* monoclinic silica (SiO₂) in C2/m, monoclinic: PBEsol E − E_anatase 45.18 meV/atom
* fluorite titanium dioxide: PBE E − E_anatase 298.0 meV/atom